Task: estimate the r2SCAN result for an O atom (neighbours Ga at 1.86 Å (which has 5 O), Ga at 1.90 Å (4 O), In at 2.05 Å (5 O); 2.48 Å from the defect) at an O vacancy holding one H (charge +1; as H on metal; the missing O was bonded to 3 In and 1 Ga; nearest metals Ga at 1.7 Å, In at 2.3 Å, In at 2.6 Å, In at 2.7 Å and In at 3.3 Å) in amorphous indium gallium zinc oxide with an atomic ratio of In:Ga:Zn = 3:1:1 (remark: such values missed their lab check; a learned potential made the glass).
Answer: ¹⁷O quadrupole coupling constant (C_Q) 5.35 MHz and electric field gradient asymmetry parameter 0.20

Task: estimate the DD-RSH-CAM result for a substitutional K impurity at the Si site in N2OSi2 (Cmc21, #36).
Answer: lower limit of the stable charge states -3 e

Q: What does RPBE give for an isolated Ru adatom at the A-type step (square microfacet) of Ru(0001), with every third edge site occupied by Al (remark: the same calculation in r2SCAN+rVV10 missed its lab check on barriers; the added element's arrangement is assumed)?
A: The diffusion barrier for hops on the terrace above the step is 0.740 eV, the diffusion barrier for hopping along the lower step edge is 1.299 eV, the interlayer hopping barrier Ea, upper step edge → lower terrace is 0.915 eV, the step-edge (Ehrlich–Schwoebel) barrier for interlayer hopping, descent saddle minus terrace saddle is 0.365 eV, the Ea for step descent by exchange (initial state at the upper step edge) is 0.466 eV and the Ehrlich–Schwöbel barrier via atomic exchange (saddle-point energy at the step minus that on the terrace) is -0.084 eV.

Q: What does r2SCAN give for the Σ65 (970)[001] symmetric tilt grain boundary in bcc Ta (remark: this method missed its lab check)?
A: The grain boundary energy (γgb) is 0.947 J/m2 and the excess volume per unit area is 0.13 angstrom.